DFT results

rev-vdW-DF2//r2SCAN+rVV10 predicts that the etch step (*Si)2(*SiH)SiF + HF(g) → (*Si)2SiF2 + *SiH2 (HF breaking the Si-Si dimer bond; biaxially strained by +2%) on (2×1) Si(100) with one hydrogen atom chemisorbed on each atom of the surface dimers (1.23 nm² slab model) (remark: r2SCAN+rVV10 missed its lab check on barriers) has an Ea (from the adsorbed state) of 1.39 eV, an energy of the transition state with respect to the infinitely separated reactants of 1.03 eV and an Ea,rev of 2.51 eV.
rev-vdW-DF2//r2SCAN+rVV10 predicts that the etch step (*O)SiF3 + HF(g) → *OH + SiF4(g) (HF breaking the last Si-O back bond; once the site has reacted with 1 HF) on α-quartz SiO2(0001) with 9.7 geminal silanols per nm² (1.44 nm² cell) (remark: r2SCAN+rVV10 missed its lab check on barriers; a higher saddle may lie on the way) has an Ea from the adsorbed state of 1.48 eV, an ETS − E_separated reactants of 1.00 eV and a barrier for the reverse step, starting from the adsorbed products of 1.54 eV.